According to r2SCAN+rVV10, the reaction Ti(OiPr)4 → Ti(OiPr)3* + OiPr* (dissociative adsorption) on bare wurtzite ZnO(10-10) (1.34 nm² cell) has a zero-point vibrational energy (ZPVE) correction to the adsorption energy of the reactant before it reacts of 0.00 eV and a zero-point vibrational contribution to the energy of reaction, with the separated reactants as the zero of energy and the product as the final state of -0.03 eV.